Simulation summary

| Crystal | Symmetry | Method | Electron-phonon coupling strength | Proportion of the total e-ph coupling strength λ carried by the three lowest-lying branches [%] | Critical temperature for superconductivity [K] | Superconducting Tc from anisotropic theory [K] | McMillan T_c [K] | T_c^AD [K] |
|---|---|---|---|---|---|---|---|---|
| Al2Ni4Y2La | C2/m, #12 | DFT-r2SCAN | 0.41 | 23 | 0.31 | 0.47 | 0.37 | 0.37 |